{"compound": "ferroelectric orthorhombic HfO₂", "system": "complex of a Sr atom occupying a Hf lattice site and a Mg atom occupying a Hf lattice site", "method": "r2SCAN", "remark": "the host may rearrange around Mg_Hf–Sr_Hf(-2)", "metastable (−1/−2) double acceptor level above the valence band [eV]": 0.47, "metastable (−2/−3) triple acceptor level above the valence band [eV]": 1.22}